Simulation summary

- SiC (space group F-43m), interstitial O at the Si core of the 90° Shockley partial, Burgers vector 1/6⟨112⟩, line along ⟨110⟩, glide plane (111), core structure: glide set, with the double-period reconstruction, one defect per 12.3 Å of line: HSE06 on r²SCAN geometries (remark: the same calculation in r2SCAN missed its lab check in Si) defect–dislocation interaction energy, attraction counted as positive, Fermi energy 0.64 eV above the valence band edge 4.21 eV, defect–dislocation interaction energy, attraction counted as positive, Fermi energy 2.23 eV above the valence band edge 3.46 eV
- GaAs (space group F-43m), Ge on Ga's site at the As core of the Lomer edge dislocation, Burgers vector 1/2⟨110⟩, line along ⟨110⟩, glide plane (001), core structure: 5/7 ring, one defect per 16.0 Å of line: DFT (r2SCAN) (remark: this method missed its lab check in Si; the clean dislocation would itself be charged; includes the potential of a charged line, which depends on the cell; the crystal between the cell's cores is strongly sheared) binding energy to the dislocation in charge state +1 (positive = attractive) 0.03 eV
- cubic In1 P1 (space group F-43m), O substituting for P at the P core of a 30° Shockley partial, Burgers vector 1/6⟨112⟩, line along ⟨110⟩, glide plane (111), core structure: glide set, with its core atoms paired along the line, one defect per 16.7 Å of line: DFT (r2SCAN) (remark: this method missed its lab check in Si; includes the potential of a charged line, which depends on the cell) defect–dislocation interaction energy, attraction counted as positive, Fermi energy 0.49 eV above the valence band edge 0.98 eV, defect–dislocation interaction energy, attraction counted as positive, Fermi energy 0.99 eV above the valence band edge 1.85 eV